Task: estimate the r2SCAN+rVV10//rev-vdW-DF2 result for the splitting of N2H4* into 2 NH2* on the iridium (111) facet bearing an acetylacetonate (acac) adlayer of 3.1 ligands per nm² (1.61 nm² cell, acac: acetylacetonate) (remark: not checked against measurements; the layer rearranges into a higher form than its reference, and a lower one may exist; the layer rearranges into a lower form than its reference; the layer has a lower arrangement that the search missed; the search may have missed a lower arrangement of the layer).
Answer: reaction energy with each species adsorbed separately 0.10 eV

Task: estimate the RPBE//rev-vdW-DF2 result for the elementary step Si₂H₆_ad → 2 SiH₃_ad on Rh(111) with a F precoverage of 11.9 × 10¹⁴ atoms/cm² (1.01 nm² cell) (remark: not checked against measurements; an adsorbed state may be short-lived; it may split as it lands).
Answer: reaction energy with each species adsorbed separately 0.33 eV

Q: What does optB88-vdW//rev-vdW-DF2 give for the reaction Zr(C2H5)Cl3* + H* → ZrCl3* + C2H6* on Al-terminated D023-ZrAl3(110) (remark: this method puts whole depositions too far uphill)?
A: The reaction energy with each species adsorbed separately is 0.26 eV.

Q: What does HSE06-D3(BJ)//r2SCAN+rVV10 give for the reaction SiH2Cl* → SiHCl* + H* (decomposition of an adsorbed fragment; the group's H moves to a surface Ge atom that is three or more bonds from its site, and its Si atom bonds to a surface Ge atom that is two bonds from its site) at the two atoms of one dimer (Ge-SiH2Cl and Ge-Cl) on otherwise clean Ge (001)-2×1 surface with −1.5% in-plane lattice strain (2.48 nm² cell) (remark: not checked against measurements; a state with two lone dangling bonds may have a lower, spin-polarized form; other bonds change too; the reference surface relaxed to a lower form; the surface rearranged as it relaxed)?
A: The reaction energy (ΔE_rxn) is 0.50 eV.

Task: estimate the RPBE//rev-vdW-DF2 result for the reaction Al(N(CH3)2)2(Me-amd)* → Al(N(CH3)2)2* + Me-amd* on Al/Ru-terminated RuAl(110) (Me-amd: N,N'-dimethylacetamidinate) (remark: this method puts whole depositions too far uphill).
Answer: reaction energy with each species adsorbed separately -0.44 eV

Q: What does r2SCAN+rVV10//rev-vdW-DF2 give for the reaction N2H4* → 2 NH2* on Ru(10-15) precovered with 2.2 tmm per nm² (1.35 nm² cell, tmm: trimethylenemethane) (remark: not checked against measurements; the layer rearranges into a lower form than its reference; the layer has a lower arrangement that the search missed; the search may have missed a lower arrangement of the layer)?
A: The reaction energy with each species adsorbed separately is -2.53 eV.

Q: What does r2SCAN+rVV10 give for the etch step (*Si)3CF + F(g) → (*Si)2CF2 + *Si• (F• breaking the C-Si back bond, from the C side) on 4H-SiC(0001̄) with every top-layer C atom bearing a single F (0.98 nm² cell) (remark: not checked against measurements; a ligand bridges two atoms, which the equation doesn't show; on the hexagonally stacked one of this polytype's two terraces)?
A: The reaction energy with the separated reactants as the zero of energy is -0.30 eV.

Task: estimate the RPBE//r2SCAN+rVV10 result for the reaction N-H* + VCl4 → N-VCl3* + HCl (first ligand exchange) on NH₂/NH-terminated β-Si₃N₄(0001) (6.0 NH₂ nm⁻², 6.0 NH nm⁻²) (1.50 nm² cell) (remark: not checked against measurements; other bonds change too).
Answer: E(separated products) − E(separated reactants) 0.36 eV, reaction energy from separated reactants to adsorbed products, before desorption 0.08 eV and desorption energy E_des (gaseous product) 0.28 eV